Simulation summary

crystal; case; functional; remark; adsorption energy (negative values indicate binding) [eV]; energy of formation from Ru(s), CH4(g) and H2(g) [eV]
Ru(cymene)(chd) adsorbed on Ru(10-11); chd: 1,3-cyclohexadiene, cymene: p-cymene; r2SCAN+rVV10//rev-vdW-DF2; the same calculation in rev-vdW-DF2 missed its lab check; -2.50; 15.37